Calculated properties

formula; method; remark; reaction energy (each species adsorbed separately) [eV]
elementary step cyclo[C(CH₂CH₃)(O)CHCHCHCH]* + O* -> cyclo[C(CH₂CH₃)(O)CCHCHCH]* + OH* on the Ru(101̄5) surface; RPBE//rev-vdW-DF2; not checked against measurements; 0.47